Calculated properties

plasma-free ALD of Pt metal on Pt(111) with Pt(CH₃)₂(CO)₂ and cyclohexa-1,3-diene, doses: 10 Pa for 2 s then 100 Pa for 10 s, with 5 s purges, chd: 1,3-cyclohexadiene by a mean-field microkinetic model on r²SCAN+rVV10//rev-vdW-DF2 (worse than guessing on published processes) (remark: this model missed its lab check; the model has no sink for the precursor's carbon, so any that stays limits growth; no sign that the precursor is stable; near this end, a gap in growth may be false, as a full layer can jam in the model) => highest temperature of the ALD window (scanned from 50 to 400 °C) 75 °C
gas-phase dissociative ionization e⁻ + TeMe(OtBu) → Te(OtBu)⁺ + CH3 + 2 e⁻ by PBE0-D3(BJ)//ωB97X-D3(BJ) (remark: not checked against measurements) => thermochemical threshold energy at 0 K 10.09 eV
Si(100)-(2×1), with one H on each dimer atom, then modified (added HF: 3.4 per nm²), recoil ejection of H from the surface, kick along the outward normal to the H atom, which has 1 H-Si bond to the surface and lies 1.92 Å below the highest atom, 1.18 nm² cell at 0 K, one trajectory after a recoil of 3.707 eV by r²SCAN molecular dynamics => gain in potential energy (at 2.14 fs) 1.11 eV, gain in potential energy (at 4.95 fs) 2.50 eV, gain in potential energy (at 9.2 fs) 3.12 eV, gain in potential energy (at 15.29 fs) 3.38 eV, gain in potential energy (at 23.26 fs) 3.49 eV
bare Rh(111) surface, band of the rock of CH3 bonded to In (the 3rd highest in wavenumber of 3 such; 2 modes per cell) at the reacting site after the step InMe3 → InMe2* + Me*, lateral cell size 1.0 nm² by r²SCAN+rVV10 (remark: such values missed their lab check in r2SCAN+rVV10; the product may have lower forms) => harmonic wavenumber (intensity-weighted mean) 622 cm-1, harmonic wavenumber with D in place of H 462 cm-1
near-interface N_O in an a-Al₂O₃/a-InGa₃Zn₂O₈ stack, 6.3 Å deep in the a-InGa₃Zn₂O₈ layer measured from interface 1, bonded to 1 Ga, 2 In and 1 Zn by HSE06 (remark: one site in one model; includes a wider rearrangement of the stack; a lower state of another sort isn't counted; not converged with the cell's size; an unsure charge correction; this method missed its lab check) => effective correlation energy U (charge +4) -0.08 eV
ordered Hf₀.₅Zr₀.₅O₂ (space group Pc, #7), Si-on-Hf substitution neighboring a Sc-on-Hf substitution, polar orthorhombic phase, Hf and Zr in alternate (001) planes, charge 0, spin 1/2, about C1 symmetry, nucleus: Sc with 7 O at 2.04 to 2.80 Å, part of the defect, 2.8 Å from the atom with the most spin by DD-PBE0 on HSE06 geometries (remark: a lower, rearranged state exists) => net spin on the atom (in its Voronoi cell) -0.001 electrons
β-Si₃N₄, Cd-on-Si substitution, charge -1, spin 1/2, about Cs symmetry, nucleus: Cd with 4 N at 2.04 to 2.14 Å, part of the defect, 2.14 Å from the atom with the most spin by DD-PBE0 on HSE06 geometries => net spin on the atom (in its Voronoi cell) 0.006 electrons
baddeleyite-type HfO₂, Nb-on-Hf substitution neighboring a C-on-O substitution, charge +2, spin 1/2, on the O site with 3 Hf at a mean 2.08 Å, about C1 symmetry, nucleus: O with 1 C at 1.40 Å, 1 Nb at 2.19 Å and 2 Hf at 2.23 to 2.24 Å, 1.4 Å from the atom with the most spin by HSE06 => net p spin on the atom (in its PAW sphere) 0.050 electrons
6-cation-layer (0001) free-standing slab of La₂O₃ in the hexagonal P-3m1 phase, Miller indices w.r.t. a = 3.9, b = 3.9, c = 6.1 Å, 2 by 2 supercell, clean, 1 Lu_La per 53 Å², dopants in the middle of the film by r²SCAN on r²SCAN+rVV10 geometries (remark: not checked against measurements) => solution energy (taking up bixbyite Lu2O3 and giving off hexagonal La2O3) 0.733 eV per Lu, magnitude of the change on doping in the vacuum-level step 0.23 eV
reaction ScCp2Cl* → Sc(cyclo[CCHCHCHCH])CpCl* + H* on Al/Sc-terminated Al3Sc(111) precovered with 6.9 CH3 per nm², simulation cell of 2.03 nm² in the surface plane by harmonic transition-state theory on rev-vdW-DF2 (remark: this method missed its lab check on clean surfaces' barriers; the barrier may be far too high, as the path may not begin at the reactant's lowest pose; the surface itself rearranges; the layer rearranges into a higher form than its reference, and a lower one may exist; may be too fast, as any rise to the separated fragments isn't counted) => log10 of the forward rate constant in s⁻¹ (200 °C) -4.9, log10 of the forward rate constant in s⁻¹ (300 °C) -1.8, log10 of the forward rate constant in s⁻¹ (400 °C) 0.4, log10 of the reaction probability per collision from the gas (300 °C, if the layer doesn't block it) -13.5
Ni₃Al (space group Pm3̄m, #221), L12, pulled along [111], free to relax laterally and in shear by PBEsol (remark: past the first instability in PBEsol) => lowest phonon frequency (over a small supercell's wavevectors without the translations, negative if imaginary, at 12.5% tensile strain) -0.93 THz, lowest phonon frequency (over a small supercell's wavevectors without the translations, negative if imaginary, at 20% tensile strain) -3.43 THz
reaction hfac* → CF3CCHC(CF3)O* + O* on Al/Cu-terminated θ-CuAl2(101), hfac: hexafluoroacetylacetonate by RPBE//rev-vdW-DF2 (remark: not checked against measurements; the surface itself rearranges) => reaction energy (each species adsorbed separately) -1.53 eV
SiO₂(101) (α-cristobalite, 4.9 single silanols/nm²), band of the O-H stretch of weakly hydrogen-bonded OH bonded to Si and Zn (one mode per cell) at the reacting site after the step Zn-O-H* + Hf(NMe2)4 → Zn-O-Hf(NMe2)3* + HNMe2 (earlier: ZnMe2 binds at O-H and loses Me as CH4, then H2O replaces the grafted group's Me with OH, releasing CH4), lateral cell size 1.6 nm² by r²SCAN+rVV10 (remark: such values missed their lab check in r2SCAN+rVV10; the product may have lower forms; rough for a hydrogen-bonded group) => anharmonic wavenumber (Morse estimate) 3427 cm-1
silicon diffusion along the Σ=13 (510)[001] symmetric tilt boundary of body-centred cubic Mo by PBEsol (remark: the same calculation in r2SCAN missed its lab check) => migration barrier of the pair of substitutional Si and a vacancy on Mo sites (along [001]) 1.88 eV, migration barrier of the pair of substitutional Si and a vacancy on Mo sites (along [1-50]) 3.52 eV, migration barrier of the Si interstitial or interstitialcy (along [001]) 2.41 eV
bond scission in MoOCl₄* giving MoOCl₃* + Cl* on Si-terminated tetragonal MoSi₂(112) after adsorption of an additional 16.9 Si atoms nm⁻², simulation cell of 1.24 nm² in the surface plane by harmonic transition-state theory on r²SCAN+rVV10//rev-vdW-DF2 (remark: the same calculation in rev-vdW-DF2 missed its lab check on clean surfaces' barriers; the surface itself rearranges; the layer rearranges into a lower form than its reference; the layer has a lower arrangement that the search missed; the barrier may be too high, as the path starts above the reactants' lowest state; the saddle has no imaginary mode on a rigid slab; counts from the reactant's rearranged layer; the saddle is mainly another motion than the bond's breaking; may be too fast, as any rise to the separated fragments isn't counted) => log10 of the forward rate constant in s⁻¹ (200 °C) 6.9, log10 of the forward rate constant in s⁻¹ (300 °C) 8.1, log10 of the forward rate constant in s⁻¹ (400 °C) 9.0
amorphous ternary oxide containing indium and zinc in a mole ratio of 1 to 3, Zn atom (bonded to 4 O; 3.09 Å from the defect) at interstitial H (charge +1; as a hydroxyl; nearest metals Zn at 2.2 Å, Zn at 2.5 Å, In at 2.7 Å, In at 2.8 Å and Zn at 2.8 Å) by HSE06 on r²SCAN geometries (remark: such values missed their lab check; a learned potential made the glass) => quadrupole coupling C_Q of ⁶⁷Zn -19.5 MHz